{"formula": "rock-salt SrS", "sg": "Fm-3m", "case": "(001) surface, 14.9 Å film", "xc": "DFT (PBEsol)", "E_vac − E_CBM [eV]": 2.26}
{"formula": "Ta2O5 (tantalum(V) oxide)", "sg": "Cmmm, No. 65", "case": "(010) slab, 13.1 Å film", "observed": "Ta2O5 (phase not stated): electron affinity = 3.3 eV", "xc": "HSE06@PBE", "E_vac − E_CBM [eV]": 4.06}
{"formula": "BiSb3Se2Te4", "case": "neutral missing Se atom (next to 1 Bi and 5 Sb) in a sheet, 20-atom cell", "xc": "LAK", "E_vac − E_CBM [eV]": 3.91}
{"formula": "rutile germanium oxide (100)", "case": "13.3 Å film", "xc": "HSE06@PBE", "E_vac − E_CBM [eV]": 6.00}
{"formula": "MgO2", "sg": "R-3m", "case": "(11-20) surface, 4.8 Å film", "xc": "r2SCAN meta-GGA", "E_vac − E_CBM [eV]": 1.92}
{"formula": "Hf2ZrSe6", "sg": "C2/m, No. 12", "case": "atomically thin sheet, 2 layers", "xc": "rev-vdW-DF2", "E_vac − E_CBM [eV]": 5.32}
{"formula": "Li2PdO2 (010)", "sg": "Immm, No. 71", "case": "5.7 Å film", "xc": "DFT (PBE)", "E_vac − E_CBM [eV]": 3.13}
{"formula": "ordered AlP0.5As0.5 (11-20)", "sg": "R3m, No. 160", "case": "6.0 Å film", "xc": "HSEsol", "E_vac − E_CBM [eV]": 4.98}
{"formula": "Na3ScCl6 (010)", "sg": "P21/c, No. 14", "case": "3.6 Å film", "xc": "RPBE", "E_vac − E_CBM [eV]": 4.14}
{"formula": "Pd3P2S8 (palladium thiophosphate)", "sg": "P-3m1, No. 164", "case": "atomically thin sheet, 2 layers", "xc": "PBE+D3(BJ)", "E_vac − E_CBM [eV]": 4.67}
{"formula": "monoclinic aluminum orthoniobate (100)", "case": "11.6 Å film", "xc": "vdW-DF-cx", "E_vac − E_CBM [eV]": 4.40}
{"formula": "SnGeBi4Te8", "sg": "P-1, No. 2", "case": "atomically thin sheet, 1 layer", "xc": "DFT-LDA", "E_vac − E_CBM [eV]": 4.59}